When Vac_K^× (6-fold site) in monoclinic K2AuAsS4 (P21/m, No. 11) (32-atom supercell, referenced to the pure elements) is calculated with HSE06 hybrid DFT (remark: doubtful: it includes the strain energy of another functional's geometry), the E_f is 3.99 eV.
When Vac_P^× (site 1 of 2) in tetragonal ordered AlP0.5As0.25Sb0.25 (I-4, No. 82) (40-atom supercell, referenced to the pure elements) is calculated with LAK (remark: doubtful: it includes the strain energy of another functional's geometry), the E_f is 3.82 eV.